DFT results

Crystal & Space group & System & Method & Remark & Bulk modulus [GPa] & lab value \\
\hline
Ru$_4$Au$_5$ & #139 & - & GGA-PBEsol & - & 221 & - \\
BaAg2GeS4 & I222 & - & PET-OMAD-S (machine-learned potential) & - & 44 & - \\
rutile TiO2 & P42/mnm & - & MACE-MPA-0 (machine-learned potential) & - & 199 & bulk modulus 203 GPa (rutile, isothermal, pressure derivative assumed 4, static compression) \\
FeSi$_2$ & #12 & - & r²SCAN & - & 183 & FeSi2 (Cmce): bulk modulus 243.5 GPa \\
TaCo$_3$ & #139 & lattice fixed to that of TaIr$_3$ & MACE-MPA-0 (machine-learned potential) & - & 74 & - \\
InSb$_3$STe$_5$ & #8 & - & rVV10 & - & 31 & - \\
BaAgSi$_6$ & #123 & - & PET-OMat-S (machine-learned potential) & - & 67 & - \\
BaSnHf$_2$O$_6$ & #25 & - & SevenNet-l3i5 (machine-learned potential) & - & 137 & - \\
CuAgAl$_2$Te$_4$ & #40 & - & PET-MAD-S 1.6 (machine-learned potential) & - & 47 & - \\
BaPtSn & P213 & - & PET-OMat-S (machine-learned potential) & - & 53 & - \\
CsBiSe$_2$ & #160 & - & HSE & - & 33 & - \\
ZrTl$_6$ & #225 & - & GGA-PBEsol & - & 52 & - \\
AuCu2Al & P4/mmm & on the lattice of PdCu2Al & EAM (force field) & doubtful: it relaxed to a cell whose proportions differ from the given one's by over 8% & 105 & - \\
AgMnAuAsTe$_4$ & #82 & - & PET-OMat-S (machine-learned potential) & - & 40 & - \\
Ti$_6$CoPd & #139 & - & GGA-PBEsol & - & 144 & - \\
Ti$_2$Co$_3$Cu & #166 & - & GGA-PBEsol & - & 193 & - \\
Nb$_7$Cu & #139 & - & PET-OMat-S (machine-learned potential) & - & 160 & - \\
Zr$_2$Sn & #194 & - & MACE-MPA-0 (machine-learned potential) & - & 121 & - \\
AgNi$_2$AlTe$_4$ & #121 & lattice fixed to that of AgZn$_2$AlTe$_4$ & GGA-PBEsol & - & 35 & - \\
Y2Ni3 & Cmce & - & GGA-PBEsol & - & 110 & - \\
V$_2$Al & #139 & lattice fixed to that of Nb$_2$Al & GGA-PBEsol & - & 55 & - \\
Co$_3$Mo$_2$Al & #123 & - & r²SCAN & - & 252 & - \\
NbCo4Ge3 & I4/mmm & - & GGA-PBEsol & - & 204 & - \\
ScRuC$_2$ & #129 & lattice fixed to that of ScFeC$_2$ & HSE & - & 304 & - \\
TiBi & #198 & lattice fixed to that of ZrBi & HSE12 & - & 50 & - \\
Ta$_4$Mo$_3$ & #12 & - & EAM (force field) & - & 216 & - \\
Ti$_6$CoAg & #139 & - & HSE & - & 137 & - \\
Hf$_4$AlC$_2$As & #187 & - & MACE-MPA-0 (machine-learned potential) & - & 147 & - \\
Li$_2$PdAl & #216 & - & r²SCAN & - & 72 & - \\
Sc$_5$RhZn$_4$ & #123 & - & SevenNet-l3i5 (machine-learned potential) & - & 80 & - \\
ordered Hg$_{0.5}$Mg$_{0.5}$S & #160 & - & PET-OMAD-S (machine-learned potential) & - & 57 & - \\
rhombohedral Lu6MoO12 & R-3 & - & PET-OMAD-S (machine-learned potential) & - & 113 & - \\